## complex of NbCl₄I with AlClI₂ formed when NbCl₅ and AlI₃ exchange ligands in the gas phase, singlet state
ωB97X-D3(BJ) results
length of the Nb–Cl bond that is cleaved in the reaction: 2.59 Å
Nb-Cl MBO (bond broken on reaction): 0.57
length of the Al–I bond that is cleaved in the reaction: 4.02 Å
Al-I MBO (bond broken on reaction): 0.00
distance between the Nb and I atoms that become bonded in the reaction: 2.62 Å
bond order (Mayer) of the Nb–I bond formed on going from reactants to products: 1.40

## reactant complex of the gas-phase ligand exchange Pt(acac)2 + AlH(CH3)2 → PtH(acac) + Al(acac)(CH3)2, singlet; acac: acetylacetonate
ωB97M-V//ωB97X-D3(BJ) results
remark: not checked against measurements
ΔH(298 K) relative to separated reactants: -74.5 kJ mol⁻¹

## CsCl-type MgRh
PBEsol results
remark: not checked against measurements
Sharvin conductance per unit area through the (001) plane: 0.971 ×10¹⁵ S/m²
Sharvin conductance per unit area through the (110) plane: 0.982 ×10¹⁵ S/m²
Sharvin conductance per unit area through the (111) plane: 1.02 ×10¹⁵ S/m²
⟨G/A⟩ in the ballistic limit, averaged over all plane normals: 0.986 ×10¹⁵ S/m²

## ordered PbZr₀.₅Ti₀.₅O₃ [R3m, #160], substitutional vanadium impurity at the Zr site
r²SCAN results
number of singly occupied orbitals in the +1 charge state: 0.0
number of singly occupied orbitals in the 0 charge state: 1
number of singly occupied orbitals in the -1 charge state: 2
number of singly occupied orbitals in the -2 charge state: 3
on-site magnetic moment of V in the 0 charge state, integrated over the PAW sphere: 0.96 μB
on-site magnetic moment of V in the -1 charge state, integrated over the PAW sphere: 1.75 μB

## a Ge dangling bond (backed by two Ge and one O) with P in place of the Ge near the interface of Al2O3 on Ge(001), 0.8 Å into the Ge from interface 1, the upper (001) face of Ge against Al2O3
HSE06 results
remark: one site in one model; not checked against measurements
passivation reaction energy (negative if exothermic) exchanging atoms with black P and Ge (Fermi level at mid-gap of Ge): -0.40 eV

## gaseous RhF2Cl, name: chlorodifluororhodium
ωB97X-D3(BJ) results
distance from central Rh to ligand F: 1.815 Å
distance between Rh and Cl: 2.182 Å
Cl–Rh–F angle: 99 °
∠F–Rh–F: 162 °

## hydrogen interstitial defect in amorphous In-Ga-Zn oxide of metal composition In:Ga:Zn = 2:1:2, per-site values, averaged
DD-PBE0 + transition-state theory with r²SCAN prefactors results
remark: a learned potential made the glass; not checked against measurements
common logarithm of the proton jump frequency in s⁻¹ from one O to another over the lowest barrier, charge state +1, at 100 °C: 3.8
common logarithm of the proton jump frequency in s⁻¹ from one O to another over the lowest barrier, charge state +1, at 250 °C: 6.5
common logarithm of the proton jump frequency in s⁻¹ from one O to another over the lowest barrier, charge state +1, at 400 °C: 7.9

## bare Co(0001) surface, ordered monolayer of the sulfonic acid C18H38O3S (R-SO3H → RSO3* + ½ H2, R = octadecyl), 3.81 × 10¹⁴ molecules/cm², 1 per cell
r²SCAN+rVV10 on rev-vdW-DF2 geometries results
remark: not checked against measurements; uncertain by about 0.2 μB
spin moment change Δm_s of the FM slab on coating: 0.4 μB per molecule

## carbon-bridged OSG (SiCOH) with bridging CH₂:O = 1:3 (model Si₃₂C₁₆O₄₈H₃₂), reaction Si-C + NH3 → Si-NH2 + H-C of one molecule with one Si-C bond, scission of a representative 1.85 Å bond, with 2 O and 2 C around the attacked silicon and 2 H and 2 Si around the leaving carbon, whose other bonds lie 110°, 110° and 111° from it
r²SCAN+rVV10 results
remark: the glass is a bond-switching model
ΔE_ZPE (free gas + empty glass → pre-reactive complex): 0.04 eV
ΔE_ZPE at the TS (vs. free gas + empty glass): -0.03 eV
ΔZPE of reaction (vs. free molecule + bare glass): 0.08 eV

## one oxygen atom on suspended defect-free graphene, at the maximum of the minimum-energy path through the sheet
r²SCAN+rVV10 results
remark: bonds of the sheet break open
total magnetic moment μ_tot (spin contribution): 0.00 μB

## β-silicon nitride, substitutional P impurity at the N site, charge -1, spin 1/2, on the N site with 3 Si at a mean 1.74 Å, about C1 symmetry, nucleus: Si with 4 N at 1.71 to 1.73 Å, 4.77 Å from the atom with the most spin
PBEsol on HSE06 geometries results
remark: this charge is never the stable one; the isotropic part lacks core polarization
²⁹Si isotropic hyperfine coupling constant: -85.2 MHz
axial spin-dipolar term b of the ²⁹Si A-tensor (A∥ = a_iso + 2b): -3.41 MHz

## the gas-phase ion-pair formation e⁻ + PbCl3 → PbCl2⁺ + Cl⁻ + e⁻
ωB97M-V//ωB97X-D3(BJ) results
remark: not checked against measurements
thermodynamic energy threshold E_thr at 0 K: 7.48 eV

## gas-phase reaction WF5(OSiMe3) → WF5 + OSiMe3
a collision-limit estimate on PBE0-D3(BJ) results
remark: not checked against measurements
common logarithm of an upper bound on the high-pressure-limit rate constant in s⁻¹ at 200 °C: -29.1
common logarithm of an upper bound on the high-pressure-limit rate constant in s⁻¹ at 300 °C: -20.6
common logarithm of an upper bound on the high-pressure-limit rate constant in s⁻¹ at 400 °C: -14.6

## gas-phase dissociative electron attachment e⁻ + SnMe2Br → SnMe2⁻ + Br
CCSD(T)//ωB97X-D3(BJ) results
remark: not checked against measurements
thermodynamic energy threshold E_thr at 0 K: 1.62 eV

## a-InGaZnO₄ obtained at a quenching rate of 270 K ps⁻¹, Ga atom (bonded to 5 O; to 4 O without the defect; 2.47 Å from the defect) at interstitial H (charge +1; as a hydroxyl; nearest metals Ga at 2.3 Å, Ga at 2.5 Å, In at 3.2 Å, Ga at 3.4 Å and In at 3.5 Å)
LAK on r²SCAN geometries results
remark: such values missed their lab check; a learned potential made the glass; includes a lasting rearrangement of the glass
NQCC C_Q for Ga-71: 20.1 MHz

## dissociation of adsorbed Ta(NH₂)Cl₂ to adsorbed TaCl₂ and NH₂ on N-terminated ε-TaN(101̄1)
r²SCAN+rVV10//rev-vdW-DF2 results
remark: this method puts whole depositions too far uphill
energy change of the surface reaction, each species adsorbed on its own: -0.31 eV

## first-order saddle point for formation of SiHCl₂ and H₂ from SiH₂Cl₂ and atomic H via gas-phase abstraction, on the doublet potential energy surface
ωB97X-D3(BJ) results
r_Si–H (breaking bond): 1.57 Å
Mayer bond order (MBO) of the Si–H bond being broken: 0.74
incipient H–H bond length: 1.19 Å
Mayer bond order of the nascent H–H bond: 0.19

## Sr₂Pt₂Cd [Immm, #71], relaxed using the r2SCAN functional, a the shortest axis and c the longest
r²SCAN with spin–orbit coupling + Boltzmann transport with a constant mean free path results
remark: not checked against measurements
transverse orbital magnetoresistance Δρ/ρ at Bλ = 100 T nm (averaged over three axes): 0.75 %
transverse orbital magnetoresistance Δρ/ρ at Bλ = 1000 T nm (averaged over three axes): 29 %
orbital LMR at B × MFP = 100 T nm (mean of three axes): 0.30 %
orbital LMR at B × MFP = 1000 T nm (mean of three axes): 9.0 %

## a-SiO₂ surface, OH coverage 4.1 nm⁻², reaction O-H* + SiMe3Cl → O-SiMe2Cl* + CH4 (first ligand exchange), in-plane supercell area 1.45 nm²
r²SCAN+rVV10 results
remark: this method missed its lab check on barriers; one patch of a glass that a learned potential made
transition-state energy relative to the adsorbed state: 2.00 eV
E_TS relative to separated reactants: 1.17 eV
reverse reaction barrier relative to the adsorbed product state: 3.10 eV
effective energy barrier including the desorption step (largest climb from any state to any later state): 2.00 eV

## one Bi atom on free-standing monolayer 1H-WSe2 with two neighbouring Se vacancies in the upper face, at the transition state for passing through
r²SCAN+rVV10 results
deformation energy of the sheet: 7.07 eV

## bulk Cu [Fm-3m], etch reaction Cu(s) + 2 HCl(g) + NH3(g) → CuCl2(NH3)(g) + H2(g)
rev-vdW-DF2//r²SCAN+rVV10 results
remark: only r2SCAN+rVV10 has a lab check's verdict
overall reaction energy per atom removed: 0.30 eV

## the gas-phase ligand exchange SiHCl3 + SiH2I2 → SiCl3I + SiH3I
ωB97X-D3(BJ) results
change in entropy from reactants to products at 298 K and 1 bar: -5.9 J/(mol K)
zero-point energy correction to the reaction enthalpy: -3.0 kJ mol⁻¹

## YNiAl [P6̄2m, #189], r2SCAN-relaxed structure
r²SCAN + Boltzmann transport with a constant mean free path results
remark: not checked against measurements
transverse orbital magnetoresistance Δρ/ρ at Bλ = 100 T nm (averaged over three axes): 2.2 %
transverse orbital magnetoresistance Δρ/ρ at Bλ = 1000 T nm (averaged over three axes): 56 %
orbital LMR at B × MFP = 100 T nm (mean of three axes): 1.2 %
orbital LMR at B × MFP = 1000 T nm (mean of three axes): 26 %

## YNi4Si [Cmmm], with the a axis shorter than b
r²SCAN results
remark: not checked against measurements
contribution of open sheets to the total Fermi surface area: 80 %
closed electron pocket share of the Fermi surface area: 12 %
contribution of closed hole sheets to the total Fermi surface area: 7 %

## an extra Cu atom in amorphous LaAlO3, charge 0, mean over cells
PBEsol on r²SCAN geometries results
remark: not checked against measurements; a learned potential made the glass; charge or spin leaves the guest in some cells
migration barrier over 10 Å from the lowest-energy site: 1.49 eV

## the gas-phase ion-pair formation e⁻ + Fe(CO)2 → Fe(CO)⁻ + CO⁺ + e⁻
ωB97M-V//ωB97X-D3(BJ) results
remark: not checked against measurements; spin-contaminated
thermodynamic energy threshold E_thr at 0 K: 14.70 eV

## homogeneous gas reaction in which Pt(PF₃)₃ oxidatively adds HCl to afford PtHCl(PF₃)₃
ωB97X-D3(BJ) results
remark: the path may end in a higher isomer of the product
Hirshfeld charge on Pt in the product: 0.12 e

## H-covered Rh(111) at a coverage of 5.4 H atoms/nm², starting from the clean surface, 0.75 nm² slab cell
rev-vdW-DF2//r²SCAN+rVV10 results
remark: its electronic state is in doubt; r2SCAN+rVV10 missed its lab check on level shifts; r2SCAN+rVV10's magnetism here may be an artefact
work function Φ: 5.50 eV
change in work function from the unmodified surface: 0.05 eV

## clean Si(001)-(2×1), reaction Ge2H6(g) → Ge2H5* + H* (dissociative adsorption) at neighbouring atoms of two dimers in one row (bare Si and bare Si), in-plane supercell area 2.36 nm²
transition-state theory on HSE06-D3(BJ)//r²SCAN+rVV10 results
remark: r2SCAN+rVV10 missed its lab check on barriers
log10(k/s⁻¹) from the adsorbed state at 1000 °C: 10.8

## P replacing one S atom in isolated 1L pentagonal PdS₂
r²SCAN+rVV10 with spin–orbit coupling results
remark: such values missed their lab check
(+/0) charge transition level above the VBM: -0.21 eV
(+/0) charge transition level below the CBM: 1.62 eV
ε(+1/0) − E_vac: -5.95 eV
(0/−) charge transition level above the VBM: 1.20 eV
(0/−) charge transition level below the CBM: 0.22 eV
ε(0/-1) − E_vac: -4.55 eV

## the gas-phase ligand exchange MoO2Br2 + SiH2I2 → MoO2BrI + SiH2BrI
r²SCAN-D4//ωB97X-D3(BJ) results
remark: not checked against measurements
enthalpy change from reactants to products at 298 K: -5.1 kJ mol⁻¹

## Al2Y [Fd-3m, no. 227], chlorine displaced off-center from the aluminum lattice site
r²SCAN results
ΔV_rel, 192-site supercell: 10.4 Å3
separation between the defect atom and its nearest Al neighbour: 2.49 Å
distance of the Cl defect atom from the centre of its site: 0.89 Å
net atomic charge of the Cl defect atom from Bader analysis: -1.05 e